Simulation summary

Compound; System; Method; Remark; Result
Al(N(CH₃)₂)(Me-amd)* → Al(N(CH₃)₂)* + Me-amd* on the Al/Ru-terminated RuAl(110) surface; Me-amd: N,N'-dimethylacetamidinate; RPBE//rev-vdW-DF2; this method puts whole depositions too far uphill; reaction energy for separately adsorbed reactants and products 0.22 eV
amorphous In-Ga-Zn oxide (In:Ga:Zn = 1:3:6); "Zn atom (bonded to 4 O; 2.73 Å from the defect) at interstitial H (charge +1; as a hydroxyl; nearest metals Ga at 2.2 Å, Zn at 2.3 Å, Zn at 2.3 Å, Zn at 2.7 Å and Zn at 2.8 Å)"; HSE06 on r2SCAN geometries; "such values missed their lab check; a learned potential made the glass; includes a lasting rearrangement of the glass"; ⁶⁷Zn quadrupole coupling constant (C_Q) 24.2 MHz
O_i near the SiO₂/4H-SiC interface, polar (0001) and (000-1) faces; 0.3 Å into the 4H-SiC from interface 1, the Si face, (0001), of 4H-SiC against SiO2, bonded to 1 C + 1 Si at charge 0, bonded to 4 Si at charge -2; HISS; "one site in one model; one charge is only metastable; its depth differs with its charge; the same calculation in HSE06 missed its lab check"; "thermodynamic charge-state transition energy (0/-1) measured from the valence band top of 4H-SiC 6.81 eV; thermodynamic charge-state transition energy (0/-2) measured from the valence band top of 4H-SiC 4.06 eV"
Co(0001) (clean surface); ordered monolayer of the phosphonic acid C10H6F17O3P (R-PO(OH)2 → RPO3H* + ½ H2, R = 1H,1H,2H,2H-perfluorodecyl), 3.17 molecules per nm², 1 per cell; BEEF-vdW on rev-vdW-DF2 geometries; "this kind of calculation missed its lab check; such changes were mostly too negative"; change in work function after coating (Δφ) 0.18 eV